Simulation summary

At the HSE06 hybrid DFT level, O vacancy in Na2Ca3Si6O16 (P-1) (site 2i at 0.28 1.0 0.98) (remark: further charges may be stable) shows a transition level above valence band (+2/0) of 3.04 eV and a transition level below conduction band (+2/0) of 3.04 eV.

According to HSE06 hybrid DFT, a Cl_O center in caesium peroxide (Cs2O2) (Immm) has a transition level above valence band (0/-1) of 1.38 eV and a transition level below conduction band (0/-1) of 1.84 eV.